Calculated properties

| compound | space group | system | theory | remark | formation energy with Fermi level at valence band top (charge -1) [eV] | formation energy with Fermi level in mid gap [eV] |
|---|---|---|---|---|---|---|
| In3AlAs4 | P-43m | potassium incorporated on the indium sublattice (K_In), ordered alloy, at the chemical-potential limit that minimizes the defect formation energy, μ_K = -1.23 eV and μ_In = -0.61 eV referenced to the elements | r2SCAN+rVV10 with HSE06 band edges + a polaron self-interaction correction | not converged with the cell's size; not checked against measurements | 3.72 | 3.20 |